Computed values

crystal & space group & system & functional & remark & most stable charge state at the dislocation core with the Fermi level at mid-gap [e] & stable q (bulk site, E$_F$ − E$_V$ = E$_g$/2) [e] \\
\hline
SiC & F-43m, No. 216 & nitrogen on the carbon sublattice at the Si-core 90° Shockley partial dislocation, Burgers vector 1/6⟨112⟩, line along ⟨110⟩, glide plane (111), core structure: glide set, with the double-period reconstruction, one defect per 12.3 Å of line & HSE06 on r²SCAN geometries & not checked against measurements & 1 & 1 \\